First-principles data

| Compound | Space group | Functional | Remark | ΔH<sub>f</sub> [eV/atom] |
|---|---|---|---|---|
| Ir2PtNiSi4 | Pm | GGA-PBEsol | - | -0.7 |
| Ga<sub>4</sub>AlNSb<sub>4</sub> | Cm | GGA-PBE | - | 0.0 |
| ordered CdSn<sub>2</sub>S<sub>1.5</sub>Se<sub>1.5</sub> | P2/m | MACE-MPA-0 (machine-learned potential) | - | -0.4 |
| Rb2CsScF6 | I4/m, no. 87 | GGA-PBEsol | - | -3.3 |
| Li3CaMnN3 | R-3 | GGA-PBEsol | doubtful: it includes the strain energy of another functional's geometry | -0.7 |
| SnHg<sub>2</sub>SeTe<sub>2</sub> | P-3m1 | PET-OMat-S (machine-learned potential) | - | -0.1 |
| KAl<sub>4</sub>O<sub>6</sub>I | P6/mmm | LDA | - | -2.5 |
| ordered Ta<sub>0.5</sub>Nb<sub>0.5</sub>S<sub>2</sub> | P-6m2 | PBE+D3(BJ) | - | -1.2 |
| Cs<sub>2</sub>CrCl<sub>4</sub> | I4/mmm | GGA-PBEsol | - | -1.6 |
| Ni3CdGe4S8 | Pm | PW91 | doubtful: it includes the strain energy of another functional's geometry | -0.3 |
| C<sub>3</sub>Si<sub>5</sub> | Cmm2 | LDA | doubtful: it includes the strain energy of another functional's geometry | 0.4 |
| Y4SbO4Cl | C2/m | SevenNet-l3i5 (machine-learned potential) | - | -2.9 |